Relaxed structures from a DFT study of As on Ga's site at the As core of the perfect 60° dislocation in GaAs (F-43m)

They can include metastable forms and reference structures, such as a clean host or a free molecule. Learned potentials proposed many of the starting structures, and made any amorphous part.

The defect in the dipole's cell (As289Ga287, charge +2), relaxed in r2SCAN:
576
Lattice="18.9511 -19.7375 -0.8986 22.6495 19.7375 0.508 0 0 16.0337" pbc="T T T"
As 24.826 -0.433 -0.23
As 23.02 -3.708 0.012
Ga 18.366 -2.886 0.003
Ga 25.328 -2.869 0.013
Ga 23.185 -6.172 0.142
As 16.131 -3.772 0.096
As 20.641 -16.856 0.211
Ga 23.014 -16.018 0.209
As 23.183 -13.553 0.237
As 25.604 -10.271 0.231
Ga 20.927 -9.453 0.225
As 20.877 -6.992 0.165
As 27.959 -6.923 0.205
Ga 16.277 -6.224 0.234
As 30.339 -3.437 0.188
Ga 16.122 -16.036 0.27
As 16.275 -13.581 0.329
Ga 25.543 -12.759 0.253
Ga 18.577 -12.741 0.268
As 18.624 -10.285 0.27
Ga 27.951 -9.441 0.269
Ga 30.302 -5.993 0.271
Ga 14.069 -9.488 0.389
As 14.013 -7.06 0.395
Ga 11.649 -3.054 0.423
As 11.126 -0.623 0.423
As 11.785 -10.29 0.514
Ga 32.881 -2.739 0.494
Ga 9.479 -6.37 0.625
As 7.166 -7.044 0.726
As 9.462 -3.975 0.748
As 40.428 -0.435 0.665
As 33.505 -0.318 0.738
Ga 35.916 0.445 0.694
As 36.462 2.868 0.839
Ga 5.171 -2.865 0.871
Ga 32.14 3.969 1.009
Ga 34.445 7.04 0.963
As 5.71 -0.442 1.067
Ga 8.11 0.341 1.067
Ga 1.196 0.446 1.05
As 8.8 2.745 1.14
As 29.904 3.111 1.144
As 32.132 6.358 1.061
As 11.318 5.987 1.237
Ga 27.568 7.077 1.241
Ga 29.819 10.282 1.165
Ga 11.316 3.435 1.303
Ga 13.655 6.922 1.331
As 13.658 9.44 1.274
As 27.527 9.499 1.258
Ga 16.005 10.27 1.35
Ga 25.334 13.588 1.339
Ga 25.454 3.745 1.413
As 18.415 6.16 1.411
As 25.319 6.19 1.354
Ga 20.724 6.989 1.404
As 20.674 9.447 1.377
Ga 22.98 10.283 1.351
As 23.03 12.739 1.38
As 16.065 12.757 1.354
Ga 18.427 13.556 1.397
As 25.505 16.042 1.418
As 16.279 2.855 1.482
As 23.217 2.862 1.505
Ga 18.591 3.704 1.498
As 18.623 16.02 1.458
Ga 20.997 16.864 1.466
As 14.462 -0.521 1.613
As 21.369 -0.44 1.748
Ga 16.729 0.427 1.65
Ga 23.629 0.424 1.732
As 28.276 -0.358 1.773
As 19.532 -3.719 2.03
Ga 21.809 -2.88 1.987
As 26.607 -3.657 2.062
Ga 14.946 -3.021 2.076
Ga 28.953 -2.771 2.12
Ga 30.272 0.904 2.066
Ga 19.532 -16.019 2.224
Ga 22.033 -12.73 2.243
As 22.091 -10.266 2.231
Ga 24.42 -9.45 2.225
As 17.429 -7.021 2.238
As 24.39 -6.975 2.162
Ga 19.707 -6.177 2.163
Ga 26.718 -6.137 2.185
As 17.2 -16.882 2.26
As 19.707 -13.561 2.265
Ga 15.18 -12.732 2.348
As 29.119 -10.324 2.289
Ga 17.485 -9.47 2.282
As 31.478 -6.889 2.306
As 15.2 -10.296 2.379
Ga 12.872 -6.283 2.419
As 12.744 -3.857 2.412
Ga 10.639 -9.526 2.54
Ga 33.856 -6.123 2.454
As 34.017 -3.639 2.505
As 10.612 -7.123 2.602
Ga 36.454 -2.863 2.569
As 36.973 -0.432 2.687
Ga 39.354 0.422 2.679
Ga 6.072 -6.214 2.756
Ga 8.446 -3.102 2.804
Ga 32.574 0.73 2.786
As 6.15 -3.78 2.856
Ga 35.464 3.788 2.863
As 35.54 6.211 2.945
As 2.279 -0.412 3.043
As 33.173 3.085 2.981
As 9.035 -0.733 3.091
Ga 4.655 0.442 3.078
As 5.198 2.869 3.107
Ga 7.633 3.632 3.146
Ga 30.999 7.114 3.089
As 30.966 9.517 3.147
Ga 28.765 3.905 3.166
As 7.754 6.117 3.16
As 28.72 6.312 3.228
Ga 10.133 6.885 3.23
As 12.667 2.742 3.323
As 24.116 9.457 3.348
Ga 12.488 10.319 3.258
Ga 26.396 10.304 3.278
As 26.425 12.741 3.328
As 26.601 2.914 3.423
Ga 15.002 3.659 3.438
As 14.884 6.133 3.359
As 21.888 6.162 3.414
Ga 17.217 6.976 3.402
Ga 24.168 7.008 3.362
As 17.184 9.448 3.363
Ga 19.515 10.267 3.382
As 19.575 12.731 3.398
Ga 21.905 13.566 3.394
Ga 24.435 16.891 3.439
Ga 13.092 0.296 3.464
As 19.776 2.862 3.527
Ga 22.053 3.708 3.495
As 22.101 16.024 3.459
As 17.891 -0.446 3.716
Ga 20.163 0.416 3.706
Ga 27.048 0.498 3.725
As 24.825 -0.433 3.78
As 23.02 -3.707 4.023
Ga 18.349 -2.884 4.007
Ga 25.327 -2.87 4.023
As 16.114 -3.763 4.112
As 20.642 -16.856 4.219
Ga 23.015 -16.02 4.217
As 23.185 -13.555 4.245
As 25.605 -10.271 4.239
Ga 20.927 -9.452 4.234
As 20.877 -6.991 4.176
As 27.96 -6.922 4.213
Ga 16.273 -6.214 4.242
Ga 23.184 -6.171 4.151
As 30.339 -3.436 4.196
Ga 16.122 -16.036 4.278
As 16.275 -13.581 4.338
Ga 25.545 -12.759 4.26
Ga 18.577 -12.742 4.278
As 18.624 -10.286 4.282
Ga 27.951 -9.44 4.275
Ga 30.302 -5.992 4.28
Ga 14.068 -9.487 4.398
As 14.014 -7.061 4.406
Ga 11.638 -3.028 4.442
As 11.119 -0.656 4.399
As 11.785 -10.289 4.522
Ga 32.881 -2.739 4.503
Ga 9.471 -6.377 4.635
As 7.16 -7.052 4.735
As 40.433 -0.434 4.672
As 33.504 -0.318 4.746
Ga 35.916 0.445 4.703
As 9.467 -3.991 4.758
As 36.462 2.868 4.847
Ga 5.166 -2.858 4.887
Ga 32.14 3.969 5.017
Ga 34.444 7.041 4.971
As 5.714 -0.44 5.082
Ga 8.127 0.347 5.085
Ga 1.203 0.445 5.055
As 8.816 2.753 5.146
As 32.132 6.358 5.07
As 29.904 3.11 5.153
Ga 27.566 7.074 5.25
Ga 29.814 10.276 5.174
Ga 11.337 3.477 5.285
As 11.313 6.015 5.259
Ga 13.652 6.935 5.338
As 13.659 9.45 5.284
As 27.523 9.495 5.267
Ga 25.332 13.588 5.349
Ga 25.452 3.744 5.422
As 18.411 6.158 5.418
As 25.317 6.188 5.362
Ga 20.72 6.987 5.413
As 20.674 9.446 5.386
Ga 16.006 10.276 5.358
Ga 22.979 10.283 5.36
As 23.029 12.739 5.389
As 16.067 12.762 5.363
Ga 18.428 13.559 5.406
As 25.502 16.042 5.428
As 14.451 -0.541 5.531
As 16.258 2.845 5.476
As 23.215 2.861 5.515
Ga 18.565 3.698 5.503
As 18.625 16.022 5.467
Ga 21 16.866 5.474
Ga 16.678 0.402 5.673
Ga 23.621 0.423 5.738
As 21.359 -0.438 5.755
As 28.274 -0.359 5.783
As 19.523 -3.714 6.037
Ga 21.8 -2.878 5.995
As 26.606 -3.658 6.072
Ga 14.93 -2.934 6.084
Ga 28.952 -2.771 6.129
Ga 30.27 0.903 6.076
Ga 19.532 -16.019 6.232
As 22.091 -10.265 6.24
Ga 24.421 -9.45 6.233
As 17.425 -7.015 6.248
As 24.389 -6.975 6.172
Ga 19.702 -6.172 6.171
Ga 26.718 -6.139 6.195
As 17.2 -16.881 6.269
As 19.707 -13.561 6.275
Ga 22.034 -12.73 6.25
As 29.117 -10.311 6.3
Ga 17.483 -9.464 6.29
As 31.478 -6.885 6.316
Ga 15.18 -12.732 6.356
As 15.199 -10.295 6.387
Ga 12.868 -6.273 6.427
As 12.751 -3.856 6.415
Ga 10.638 -9.526 6.55
Ga 33.857 -6.121 6.463
As 34.018 -3.637 6.514
As 10.612 -7.125 6.61
Ga 36.456 -2.861 6.578
As 36.974 -0.431 6.695
Ga 39.356 0.422 6.685
Ga 6.072 -6.211 6.764
Ga 8.455 -3.095 6.804
Ga 32.573 0.729 6.795
As 6.157 -3.777 6.864
Ga 35.464 3.788 6.871
As 33.173 3.085 6.99
As 35.54 6.211 6.953
As 9.048 -0.725 7.109
As 2.276 -0.413 7.054
Ga 4.649 0.44 7.085
As 5.198 2.868 7.114
Ga 7.635 3.63 7.143
Ga 30.997 7.113 7.098
Ga 28.764 3.903 7.174
As 7.754 6.118 7.168
As 28.719 6.31 7.236
Ga 10.127 6.907 7.237
As 30.965 9.515 7.155
As 12.664 2.72 7.306
Ga 12.488 10.325 7.267
Ga 26.396 10.305 7.287
As 26.425 12.741 7.336
Ga 13.13 0.253 7.405
As 26.6 2.913 7.432
Ga 14.986 3.654 7.429
As 14.881 6.132 7.363
As 21.887 6.162 7.422
Ga 17.213 6.975 7.407
Ga 24.167 7.008 7.37
As 17.183 9.448 7.371
As 24.115 9.456 7.357
Ga 19.514 10.267 7.39
As 19.575 12.731 7.407
Ga 21.904 13.566 7.403
Ga 24.432 16.891 7.449
As 19.769 2.862 7.53
Ga 22.046 3.708 7.502
As 22.099 16.024 7.469
As 17.895 -0.441 7.724
Ga 20.16 0.417 7.719
Ga 27.043 0.497 7.733
As 24.819 -0.434 7.788
As 23.014 -3.706 8.03
Ga 18.339 -2.876 8.016
Ga 25.323 -2.87 8.031
As 16.103 -3.749 8.106
As 20.641 -16.857 8.228
Ga 23.014 -16.019 8.22
As 25.605 -10.271 8.248
Ga 20.925 -9.45 8.242
As 20.873 -6.988 8.185
As 27.96 -6.922 8.225
Ga 16.266 -6.195 8.247
Ga 23.181 -6.17 8.16
As 30.339 -3.437 8.206
Ga 16.122 -16.034 8.287
As 16.274 -13.579 8.347
As 23.185 -13.554 8.253
Ga 25.545 -12.758 8.264
Ga 18.576 -12.738 8.287
As 18.621 -10.28 8.292
Ga 27.951 -9.44 8.288
Ga 30.302 -5.992 8.29
Ga 14.068 -9.485 8.406
As 14.013 -7.06 8.411
Ga 11.641 -3.018 8.434
As 11.146 -0.64 8.397
As 11.785 -10.29 8.53
Ga 32.881 -2.739 8.511
Ga 9.471 -6.373 8.64
As 7.161 -7.051 8.742
As 40.43 -0.435 8.681
Ga 35.917 0.445 8.711
As 9.47 -3.986 8.762
As 33.506 -0.318 8.755
Ga 5.166 -2.858 8.892
As 36.462 2.869 8.856
Ga 32.14 3.968 9.026
Ga 34.445 7.04 8.979
As 5.71 -0.44 9.092
Ga 8.124 0.341 9.086
Ga 1.198 0.444 9.063
As 8.811 2.751 9.149
As 32.132 6.357 9.078
As 29.904 3.11 9.161
Ga 11.327 3.48 9.248
Ga 29.814 10.277 9.181
As 11.31 6.017 9.257
Ga 13.651 6.933 9.339
Ga 27.565 7.074 9.258
As 13.659 9.449 9.292
As 27.523 9.495 9.275
Ga 25.45 3.743 9.429
As 18.41 6.157 9.424
As 25.316 6.187 9.37
Ga 20.719 6.986 9.421
As 20.673 9.445 9.394
Ga 16.006 10.275 9.366
Ga 22.978 10.282 9.368
As 23.029 12.738 9.398
As 16.066 12.761 9.372
Ga 18.428 13.558 9.414
Ga 25.332 13.588 9.357
As 25.502 16.041 9.437
As 16.254 2.845 9.473
As 23.214 2.86 9.52
Ga 18.563 3.696 9.507
As 18.624 16.021 9.476
Ga 20.998 16.865 9.483
As 14.447 -0.542 9.552
Ga 16.673 0.403 9.676
Ga 23.618 0.422 9.75
As 21.355 -0.438 9.768
As 28.275 -0.359 9.789
As 19.517 -3.713 10.043
Ga 21.796 -2.878 10.005
As 26.606 -3.657 10.079
Ga 14.929 -2.928 10.088
Ga 28.952 -2.771 10.137
Ga 30.271 0.903 10.081
Ga 19.533 -16.02 10.24
As 22.091 -10.265 10.247
Ga 24.42 -9.45 10.242
As 24.389 -6.975 10.179
Ga 19.698 -6.17 10.181
Ga 26.717 -6.137 10.203
As 17.2 -16.882 10.277
As 19.707 -13.561 10.282
Ga 22.033 -12.73 10.258
As 29.119 -10.324 10.314
Ga 17.479 -9.455 10.3
As 17.416 -7.002 10.256
As 31.478 -6.89 10.325
Ga 15.18 -12.729 10.366
As 15.197 -10.291 10.397
Ga 12.868 -6.275 10.431
As 12.754 -3.859 10.409
Ga 33.856 -6.123 10.472
As 34.017 -3.639 10.522
Ga 10.638 -9.528 10.556
As 10.613 -7.127 10.614
Ga 36.454 -2.863 10.586
As 36.973 -0.432 10.704
Ga 39.354 0.422 10.695
Ga 6.072 -6.212 10.77
Ga 8.454 -3.099 10.806
Ga 32.573 0.729 10.803
As 6.156 -3.778 10.87
Ga 35.464 3.789 10.88
As 33.173 3.085 10.998
As 35.54 6.212 10.962
As 9.041 -0.727 11.121
As 2.269 -0.413 11.063
Ga 4.64 0.442 11.086
As 5.193 2.868 11.122
Ga 7.627 3.635 11.136
Ga 30.998 7.113 11.105
Ga 28.764 3.903 11.183
As 7.751 6.118 11.177
As 28.72 6.311 11.244
Ga 10.13 6.885 11.246
As 30.965 9.515 11.163
Ga 13.041 0.291 11.328
As 12.654 2.743 11.286
Ga 12.487 10.318 11.276
Ga 26.396 10.304 11.295
As 26.425 12.741 11.345
As 26.601 2.913 11.439
Ga 14.995 3.651 11.428
As 14.881 6.128 11.369
As 21.887 6.16 11.429
Ga 17.215 6.971 11.414
Ga 24.167 7.007 11.378
As 17.182 9.445 11.379
As 24.115 9.456 11.365
Ga 19.514 10.265 11.398
As 19.574 12.729 11.416
Ga 21.903 13.564 11.412
As 19.772 2.86 11.534
Ga 22.049 3.706 11.508
As 22.098 16.023 11.478
Ga 24.431 16.89 11.456
As 17.881 -0.446 11.732
Ga 20.155 0.416 11.734
Ga 27.047 0.498 11.741
As 24.824 -0.434 11.794
As 23.018 -3.707 12.036
Ga 18.341 -2.879 12.028
Ga 25.325 -2.87 12.039
As 16.094 -3.733 12.121
As 20.641 -16.857 12.236
Ga 23.014 -16.018 12.231
Ga 20.926 -9.451 12.25
As 20.875 -6.99 12.19
As 27.959 -6.923 12.231
Ga 23.182 -6.171 12.167
As 30.339 -3.437 12.213
Ga 16.122 -16.035 12.295
As 23.183 -13.554 12.262
Ga 25.542 -12.759 12.275
Ga 18.576 -12.74 12.293
As 18.623 -10.283 12.295
As 25.604 -10.272 12.256
Ga 27.95 -9.441 12.295
Ga 16.26 -6.19 12.262
Ga 30.301 -5.993 12.297
As 16.275 -13.58 12.354
Ga 14.067 -9.481 12.417
As 14.007 -7.053 12.423
Ga 11.647 -3.026 12.421
As 11.136 -0.648 12.411
As 11.784 -10.288 12.539
Ga 32.881 -2.739 12.52
Ga 9.474 -6.38 12.645
As 7.163 -7.051 12.749
As 40.429 -0.436 12.69
Ga 35.916 0.445 12.72
As 9.478 -3.993 12.761
As 33.504 -0.318 12.763
Ga 5.164 -2.864 12.898
As 36.462 2.868 12.864
Ga 32.14 3.969 13.034
Ga 34.445 7.042 12.988
As 5.69 -0.44 13.1
Ga 8.086 0.344 13.072
Ga 1.196 0.445 13.074
As 32.132 6.359 13.087
As 8.784 2.746 13.158
As 29.904 3.111 13.17
Ga 11.288 3.428 13.223
Ga 29.816 10.277 13.189
As 11.316 5.984 13.285
Ga 13.653 6.919 13.349
Ga 27.566 7.075 13.266
As 13.657 9.438 13.302
As 27.525 9.496 13.283
Ga 25.453 3.744 13.437
As 18.41 6.152 13.432
As 25.318 6.188 13.378
Ga 20.72 6.984 13.429
As 20.672 9.443 13.402
Ga 16.004 10.269 13.375
Ga 22.978 10.281 13.377
As 23.029 12.737 13.406
As 16.065 12.756 13.38
Ga 18.426 13.555 13.423
Ga 25.332 13.586 13.366
As 25.501 16.04 13.446
As 16.266 2.835 13.475
As 23.216 2.861 13.528
Ga 18.578 3.692 13.514
As 18.623 16.02 13.484
Ga 20.997 16.864 13.492
As 14.434 -0.554 13.554
Ga 16.701 0.402 13.708
As 21.367 -0.44 13.771
As 28.276 -0.359 13.797
Ga 23.627 0.423 13.755
As 19.527 -3.717 14.048
Ga 21.805 -2.881 14.011
As 26.607 -3.658 14.087
Ga 14.939 -2.965 14.139
Ga 28.952 -2.771 14.145
Ga 30.271 0.904 14.091
Ga 19.532 -16.019 14.249
As 24.39 -6.976 14.187
Ga 19.704 -6.175 14.188
Ga 26.718 -6.138 14.211
As 17.2 -16.882 14.286
As 19.707 -13.561 14.289
Ga 22.033 -12.73 14.267
As 22.091 -10.266 14.255
As 29.118 -10.323 14.318
Ga 17.483 -9.465 14.304
Ga 24.42 -9.451 14.25
As 17.424 -7.014 14.255
As 31.477 -6.891 14.333
Ga 15.18 -12.732 14.373
As 15.199 -10.295 14.403
Ga 12.864 -6.274 14.448
As 12.739 -3.847 14.421
Ga 33.856 -6.124 14.479
As 34.017 -3.639 14.53
Ga 10.639 -9.527 14.567
As 10.61 -7.124 14.626
Ga 36.454 -2.863 14.595
As 36.973 -0.432 14.712
Ga 39.354 0.422 14.703
Ga 6.079 -6.209 14.777
Ga 8.472 -3.099 14.8
Ga 32.573 0.73 14.811
As 6.168 -3.772 14.875
Ga 35.464 3.788 14.889
As 33.173 3.085 15.007
As 35.54 6.211 14.97
As 9.052 -0.712 15.106
As 2.268 -0.412 15.074
Ga 4.637 0.446 15.102
As 5.194 2.87 15.133
Ga 30.998 7.114 15.114
Ga 7.63 3.635 15.164
Ga 28.765 3.905 15.191
As 7.75 6.119 15.187
As 30.966 9.517 15.172
As 12.698 2.722 15.338
As 28.72 6.312 15.253
Ga 10.127 6.889 15.256
Ga 12.487 10.317 15.284
Ga 26.399 10.307 15.303
As 26.601 2.914 15.448
As 14.877 6.114 15.382
As 21.889 6.162 15.438
Ga 17.216 6.964 15.424
Ga 24.17 7.01 15.387
As 17.18 9.439 15.388
As 24.118 9.458 15.373
Ga 19.513 10.262 15.406
As 19.572 12.727 15.424
As 26.43 12.745 15.353
Ga 21.902 13.563 15.42
As 13.217 0.245 15.534
As 19.777 2.862 15.547
Ga 15.069 3.64 15.458
Ga 22.055 3.709 15.518
As 22.097 16.022 15.486
Ga 24.43 16.889 15.465
As 17.914 -0.449 15.739
Ga 20.181 0.42 15.736
Ga 27.048 0.498 15.749
